trigonal Nb2TaCN2 (P3m1) by r2SCAN => out-of-plane (c-axis) ρλ product 58.75 10⁻¹⁶ Ω m²
TaP (P63/mmc), on the lattice of VP by r2SCAN => out-of-plane (c-axis) ρλ product 13.50 10⁻¹⁶ Ω m²